HSE06 on r²SCAN+rVV10 geometries run on NaCl-type AlN with 16.7% Be and 16.7% Sn substitution on the cation sublattice, zero pressure, one Al32Be8Sn8N48 SQS (remark: the same calculation in r2SCAN+rVV10 missed its lab check) finished: energy referenced to the wurtzite polymorph = 424.5 meV per formula unit
r²SCAN+rVV10 run on Zn-Sn co-doped h-BN-like GaN (25% Zn, 25% Sn of cation sites), constrained to be planar, zero pressure, one Ga24Zn12Sn12N48 SQS (remark: not checked against measurements) finished: energy referenced to the wurtzite polymorph = 348.6 meV per formula unit
r²SCAN+rVV10 run on layered hexagonal (held flat) AlN with Li on 2.08% of the cation sites and Hf on 4.17% of the cation sites, stress-free, one quasi-random Al45Hf2LiN48 cell (remark: not checked against measurements) finished: energy referenced to the wurtzite polymorph = 175.8 meV per formula unit
DFT-LDA run on zinc blende AlN with Mg on 25% of the cation sites and Sn on 25% of the cation sites, stress-free, one quasi-random Al24Mg12Sn12N48 cell (remark: not checked against measurements) finished: energy referenced to the wurtzite polymorph = 25.3 meV per formula unit
DFT-LDA run on cubic zinc-blende ZnO with Ce substituted on 2.08% of the cation sites and 2.08% of the cation sites left vacant for charge compensation, zero pressure, one Zn46CeO48 SQS (remark: not checked against measurements) finished: energy referenced to the wurtzite polymorph = 13.7 meV per formula unit
r2SCAN meta-GGA run on zinc blende GaN with Be on 12.5% of the cation sites and Sn on 12.5% of the cation sites, stress-free, one quasi-random Ga36Be6Sn6N48 cell (remark: not checked against measurements) finished: energy referenced to the wurtzite polymorph = -14.3 meV per formula unit
HSE06 on r²SCAN+rVV10 geometries run on ZnS:Ca (16.7 cat%), layered hexagonal structure with the layers fixed flat, zero pressure, one Zn40Ca8S48 SQS (remark: not checked against measurements) finished: energy referenced to the wurtzite polymorph = 235.7 meV per formula unit
r²SCAN+rVV10 run on ZnS:Cd (4.17 cat%), layered hexagonal structure with the layers fixed flat, zero pressure, one Zn46Cd2S48 SQS (remark: not checked against measurements) finished: energy referenced to the wurtzite polymorph = 342.1 meV per formula unit
DFT (PBEsol) run on rock salt AlN with Ga on 12.5% of the cation sites and Lu on 12.5% of the cation sites, stress-free, one quasi-random Al36Ga6Lu6N48 cell (remark: the same calculation in r2SCAN+rVV10 missed its lab check) finished: energy referenced to the wurtzite polymorph = 278.1 meV per formula unit
HSE06 on r²SCAN+rVV10 geometries run on layered hexagonal (held flat) GaN with Sr on 4.17% of the cation sites and Zr on 4.17% of the cation sites, stress-free, one quasi-random Ga44Sr2Zr2N48 cell (remark: not checked against measurements) finished: energy referenced to the wurtzite polymorph = 429.8 meV per formula unit
r2SCAN meta-GGA run on NaCl-type GaN with 2.08% Li and 4.17% Hf substitution on the cation sublattice, zero pressure, one Ga45Hf2LiN48 SQS (remark: the same calculation in r2SCAN+rVV10 missed its lab check) finished: energy referenced to the wurtzite polymorph = 826.5 meV per formula unit
r2SCAN meta-GGA run on zinc blende GaN with Be on 8.33% of the cation sites and Hf on 8.33% of the cation sites, stress-free, one quasi-random Ga40Be4Hf4N48 cell (remark: not checked against measurements) finished: energy referenced to the wurtzite polymorph = 7.4 meV per formula unit